Formula	Symmetry	Functional	Remark	Result
NH4Ho(SO4)2·H2O	P2_1/c, no. 14	HSE06 hybrid DFT	4f levels left out	computed least direct gap 7.59 eV
Ca6IrSb2	P-62m	r2SCAN+rVV10	-	volume 28.8 Å³/atom
RbNaAgF6	C2	r2SCAN meta-GGA	-	energy of formation -1.95 eV/atom
AuNi4Y	F-43m, no. 216	r2SCAN meta-GGA	-	unscreened plasma energy of free electrons 3.24 eV; plasmonic quality −ε1/ε2 at 633 nm 0.43; sunlight absorbed by an opaque piece 37 %; daylight through a 10 nm film 22 %; mean interband ε2 from 800 to 2500 nm 47